crystal, case, method, remark, result
amorphous HfO2 on amorphous Al2O3, "O vacancy (charge -2; 0.5 Å into the amorphous Al2O3 from the interface; nearest its centre are Al at 1.5 Å, Hf at 2.1 Å and Al at 2.3 Å) in a stack", PBEsol on HSE06 geometries, atoms' shifts narrowly missed their lab check; one small model of the interface, initial-state contribution to the defect-induced O 1s binding-energy shift of an atom 2.9 Å from the defect's center -0.50 eV; initial-state contribution to the defect-induced O 1s binding-energy shift of an atom 3.1 Å from the defect's center -0.34 eV; initial-state contribution to the defect-induced O 1s binding-energy shift ΔEB of an individual atom 3.2 Å from the defect center (algebraically 3rd highest of 3 distinct shifts at that distance) -0.67 eV; initial-state contribution to the defect-induced O 1s binding-energy shift ΔEB of an individual atom 3.2 Å from the defect center (algebraically 2nd highest of 3 distinct shifts at that distance) -0.53 eV; initial-state O 1s BE shift due to the defect for the atom with the highest of 3 distinct values 3.2 Å from its center -0.31 eV; initial-state contribution to the defect-induced O 1s binding-energy shift of an atom 3.3 Å from the defect's center -0.08 eV
rutile-structured TiO2 with 2 gallium substituted for titanium and 1 missing oxygen atom per 8 formula units, "lowest-energy configuration found, (110) film epitaxially strained to SnO2, space group P1, axes of the ideal rutile cell with a ≤ b", PBEsol on r2SCAN+rVV10 geometries, not checked against measurements; for one orientation of the dopants, "mean Born effective charge Z*aa of Ga 3.19 e; average Born effective charge of Ga along the b axis 3.26 e; avg. Ga Born effective charge (BEC, cc component) 3.85 e; mean Born effective charge Z*aa of Ti 5.25 e; average Born effective charge of Ti along the b axis 5.43 e; avg. Ti Born effective charge (BEC, cc component) 5.81 e"
5-atom rhenium nucleus on the clean α-Al2O3(0001) surface, "lowest total energy among the structures sampled, no cluster-surface reaction", DFT-PBEsol, the same calculation in r2SCAN+rVV10 missed its lab check, "Eb/n relative to isolated adatoms (positive = attractive) 4.14 eV; energy cost of splitting off one atom as an isolated adatom 5.57 eV; energy per atom above the bulk-metal reference 3.16 eV; per-atom atomisation energy of the adsorbed cluster into gas-phase atoms, leaving the clean slab 5.62 eV; fragmentation energy, N → 3 + 2 atoms, both fragments adsorbed 5.30 eV"
ferroelectric orthorhombic (Pca2_1) ZrO2 with 3.12% uncompensated oxygen vacancies (per O site), "(111) thin film biaxially strained by +2%, Zr32O62 simulation cell", r2SCAN+rVV10, -, mean atomic charge of Zr from Bader analysis 2.61 e; mean atomic charge of O from Bader analysis -1.35 e